First-principles data

We ran MACE-MPA-0 (machine-learned potential) on YZnSbO in R3̄m and found that its bulk modulus B is 64 GPa.
When In₂AlGaS₆ in P1 is calculated with r²SCAN, the bulk modulus B is 32 GPa.
When Ba₂MgP₂ in Cmc2₁ is calculated with PBEsol, the bulk modulus B is 41 GPa.
When Ge₂Sb₂Se₅ in R3m is calculated with r²SCAN+rVV10, the bulk modulus B is 35 GPa.
When BaZnBiH in P3m1 is calculated with MACE-MPA-0 (machine-learned potential), the bulk modulus B is 40 GPa.
We ran PBEsol on Mg₄Te₃S in P4̄3m and found that its bulk modulus B is 41 GPa.
We ran r²SCAN on CaLaYZn in I4/mmm and found that its bulk modulus B is 32 GPa.
We ran PBEsol on La₂CuC in Immm and found that its bulk modulus B is 41 GPa.
We ran HSE06 on MgYScIn in F4̄3m and found that its bulk modulus B is 60 GPa.
When BaCdTe2 in I-4m2 is calculated with PBEsol, the bulk modulus B is 38 GPa.
When ScVF₆ in Fm3̄m is calculated with PET-OMat-S (machine-learned potential), the bulk modulus B is 96 GPa.
When Ga₂BAlN₃P in Pm is calculated with HSE06, the bulk modulus B is 186 GPa.